First-principles data

rev-vdW-DF2 gives WCl2 on W(110) a shortest bond from adsorbate W to surface W of 2.53 Å, a shortest bond from adsorbate Cl to surface W of 2.59 Å and a W-Cl bond length within the adsorbate of 2.35 Å.